formula  symmetry  method  average distance from Cl to its 16 nearest neighbors [Å]
LaCN2Cl  P21/m  r2SCAN meta-GGA  3.265